Simulation summary

compound & symmetry & theory & ε$_{2}$^inter(3 eV) & ε$_{2}$^inter(5 eV) \\
\hline
GaScZn$_{4}$ & P6/mmm & r²SCAN & 15 & 7.7 \\